Simulation summary

TlPdScCl6 (P312); r2SCAN+rVV10; electron effective mass in the ab plane 8.2 mₑ; c-axis electron effective mass 7.8 mₑ
GdScZn4 (P6/mmm); r2SCAN; free-carrier plasma energy without interband screening 4.32 eV; minimum Drude plasma frequency over polarization directions 3.92 eV; lowest plasmon excitation energy 13.51 eV; localized surface plasmon resonance quality factor −ε$_1$/ε$_2$ at 633 nm 0.44; percentage of solar radiation absorbed by an opaque slab 42 %; visible transmittance T$_{vis}$ at a film thickness of 10 nm 38 %
HfCrNaO$_4$ (Imma); HSE06; calculated minimum direct band gap 4.63 eV; calculated SOC-corrected band gap 4.58 eV
Bi$_2$NdTl$_3$S$_6$ (C2/m); r2SCAN+rVV10 shifted to the HSE06 gap (remark: 4f levels left out); calculated blueshift of the absorption onset from the bandgap 0.55 eV; photon energy hν at the 10 per micron onset of direct absorption 2.48 eV; direct contribution to the absorption coefficient at 589 nm 0.87 per μm; ideal solar conversion efficiency of a 0.5 micron thick PV cell without phonon-assisted absorption 15.0 %
C38H32O4Si4 (P-1); r2SCAN+rVV10 shifted to the HSE06 gap; refractive index n at 35° from [010] (λ = 589 nm) 1.69; 589 nm refractive index for polarization 26° off the c-axis 1.83; RI at 589 nm (vibration direction 28° from a) 2.09
Ti2VPd (P4/mmm); r2SCAN+SOC; MAE per unit volume 0.065 MJ/m³; magnetic anisotropy ΔE 0.025 meV per magnetic atom
La$_4$SiSbSe$_2$ (P2/m); r2SCAN+rVV10; Sb 5s PDOS per atom integrated over occupied states 1.4; barycentre of the filled part of the Sb 5s band referenced to the Fermi energy -9.09 eV; Sb 5p PDOS per atom integrated over occupied states 3.7; barycentre of the filled part of the Sb 5p band referenced to the Fermi energy -2.22 eV; Se 4p PDOS per atom integrated over occupied states 4.6; barycentre of the filled part of the Se 4p band referenced to the Fermi energy -3.99 eV
ZnPd$_2$Ti (I4/mmm); r2SCAN; plasma energy ħω_p 1.76 eV; root-mean-square Fermi velocity 2.47 ×10⁵ m/s; figure of merit ρ$_{0λ}$ 53.3 ×10⁻¹⁶ Ω m²; ω$_p$,min 1.68 eV; ω$_p$,max 1.80 eV; best-axis ρλ 43.2 ×10⁻¹⁶ Ω m²
NiCe$_3$SiS$_7$ (P6$_3$); r2SCAN; NN Si–S separation 2.10 Å; NN Ni–S separation 2.20 Å; NN Ce–S separation 2.82 Å
GaIn$_2$Ag$_4$ (P3m1); r2SCAN; Ag 4d PDOS per atom integrated over occupied states 9.8; barycentre of the filled part of the Ag 4d band referenced to the Fermi energy -5.11 eV; In 5s PDOS per atom integrated over occupied states 1.2; barycentre of the filled part of the In 5s band referenced to the Fermi energy -5.57 eV; In 5p PDOS per atom integrated over occupied states 2.3; barycentre of the filled part of the In 5p band referenced to the Fermi energy -3.87 eV
ZnAu$_6$Mg$_2$ (P4$_2$/mnm); r2SCAN; interband part of Im ε(ω) at a photon energy of 0.5 eV 170; interband part of Im ε(ω) at a photon energy of 0.75 eV 101; interband part of Im ε(ω) at a photon energy of 1 eV 54; interband part of Im ε(ω) at a photon energy of 1.25 eV 29; interband part of Im ε(ω) at a photon energy of 1.5 eV 18; interband part of Im ε(ω) at a photon energy of 2 eV 9.7
K5NaO2Br2 (Amm2); r2SCAN+rVV10; NN Na–O separation 2.20 Å; NN K–O separation 2.59 Å; NN K–Br separation 3.43 Å
C$_{24}$H$_{36}$N$_{10}$Ni (P-1); r2SCAN+rVV10; mean Bader basin volume V$_{Bader}$ of Ni 11.2 Å^3; mean Bader basin volume V$_{Bader}$ of C 9.4 Å^3; mean Bader basin volume V$_{Bader}$ of N 12.5 Å^3; mean Bader basin volume V$_{Bader}$ of H 6.4 Å^3
EuRb$_3$F$_6$ (R-3m); r2SCAN; local magnetic moment on Eu 5.87 μ_B
ZrMg$_7$ (I4/mmm); r2SCAN; formation enthalpy 0.01 eV/atom
IrLiNa$_2$H$_6$ (P-3m1); r2SCAN; formation enthalpy -0.50 eV/atom
NiCs$_2$F$_6$ (Fm-3m); r2SCAN+SOC; E$_g$ (r2SCAN+SOC) 2.50 eV
InPtMg$_6$ (R-3m); r2SCAN; L* (CIELAB colour) 89; CIE a* 0.00; CIE 1976 b* coordinate 2; chroma (C*$_{ab}$) 2
PtNi$_4$Ca$_2$Ge$_3$ (P-4m2); r2SCAN; Ni 3d PDOS per atom integrated over occupied states 8.9; barycentre of the filled part of the Ni 3d band referenced to the Fermi energy -1.98 eV; Pt 5d PDOS per atom integrated over occupied states 9.1; barycentre of the filled part of the Pt 5d band referenced to the Fermi energy -3.53 eV; Ge 4s PDOS per atom integrated over occupied states 1.6; barycentre of the filled part of the Ge 4s band referenced to the Fermi energy -9.14 eV
HfTiFeIr (F-43m); r2SCAN; mean Bader basin volume V$_{Bader}$ of Hf 12.7 Å^3; mean Bader basin volume V$_{Bader}$ of Ti 9.8 Å^3; mean Bader basin volume V$_{Bader}$ of Fe 15.2 Å^3; mean Bader basin volume V$_{Bader}$ of Ir 24.5 Å^3
In$_3$CuAs$_2$Te$_2$ (P-4m2); HSE06; calculated minimum direct band gap 0.50 eV; calculated SOC-corrected band gap 0.32 eV; calculated min. direct gap (incl. SOC) 0.32 eV
Al$_3$Ga$_4$Y$_2$ (Cmce); r2SCAN; main component V$_{zz}$ of the EFG tensor at Y 2.68 ×10²¹ V/m²; electric field gradient asymmetry η at the yttrium nucleus 0.01
Sn$_4$InV (P4/mcc); r2SCAN; In quadrupolar coupling magnitude 55.0 MHz; frequency of the uppermost In NQR line 9.17 MHz; main component V$_{zz}$ of the EFG tensor at Sn -18.0 ×10²¹ V/m²; electric field gradient asymmetry η at the tin nucleus 0.71
NaCdSe (P-1); r2SCAN+rVV10 shifted to the HSE06 gap; RI at 589 nm (vibration direction 45° from a) 2.79; 589 nm refractive index for polarization 34° off the c-axis 2.89; refractive index n at 29° from [010] (λ = 589 nm) 3.36
NiGdO$_2$ (C2/m); r2SCAN+U shifted to the HSE06 gap; photon energy hν at the 1 per micron onset of direct absorption 3.03 eV; calculated blueshift of the absorption onset from the bandgap 0.09 eV; photon energy hν at the 10 per micron onset of direct absorption 3.06 eV; direct contribution to the absorption coefficient at 589 nm 0.00 per μm; ideal solar conversion efficiency of a 0.5 micron thick PV cell without phonon-assisted absorption 4.1 %
CaYAl6 (Pmm2); r2SCAN; Y 4d PDOS per atom integrated over occupied states 2.4; barycentre of the filled part of the Y 4d band referenced to the Fermi energy -1.89 eV; Al 3p PDOS per atom integrated over occupied states 2.2; barycentre of the filled part of the Al 3p band referenced to the Fermi energy -3.27 eV
Ni$_2$Co (Immm); r2SCAN; Fermi-level density of states 0.75 per eV per atom
EuGe3I8 (P3m1); r2SCAN+rVV10; formation enthalpy -0.68 eV/atom
GaPd$_6$Sc$_5$ (Immm); r2SCAN; abs. cross section per particle volume (small sphere in water, 400–700 nm) 28 μm²/μm³; abs. cross section per particle volume (small sphere in water, 700–1350 nm) 6.0 μm²/μm³
CsEuBr3 (Pnma); r2SCAN+rVV10; mean Bader basin volume V$_{Bader}$ of Cs 40.6 Å^3; mean Bader basin volume V$_{Bader}$ of Eu 20.8 Å^3; mean Bader basin volume V$_{Bader}$ of Br 44.0 Å^3
GdBaB$_{12}$ (P4/mmm); r2SCAN; Ba 5p PDOS per atom integrated over occupied states 5.9; barycentre of the filled part of the Ba 5p band referenced to the Fermi energy -13.06 eV; Gd 5d PDOS per atom integrated over occupied states 1.6; barycentre of the filled part of the Gd 5d band referenced to the Fermi energy -4.47 eV; Gd 4f PDOS per atom integrated over occupied states 7.1; barycentre of the filled part of the Gd 4f band referenced to the Fermi energy -6.38 eV
ReCs$_2$I$_5$Br (I4mm); r2SCAN+SOC; MAE per unit volume 0.27 MJ/m³; magnetic anisotropy ΔE 0.60 meV per magnetic atom